Calculations on the (010) surface of Pb5SSe2Te2 (I4mm, No. 107) (9.3 Å film) with HISS (remark: doubtful: it includes the strain energy of another functional's geometry) yield a surface formation energy of 0.19 J m-2.
Calculations on the (001) surface of Y2LaMg2 (Cmcm, No. 63) (11.0 Å film) with HSE (remark: doubtful: it includes the strain energy of another functional's geometry) yield a surface formation energy of 0.92 J m-2.
Calculations on the (10-11) surface of Ti10Sn7 (P-31m) (8.7 Å film) with PET-OMAD-S (machine-learned potential) yield a surface formation energy of 1.46 J m-2.
Calculations on the (100) surface of Mo4TaTi (Cmmm, No. 65) (6.7 Å film) with EAM (force field) yield a surface formation energy of 1.99 J m-2.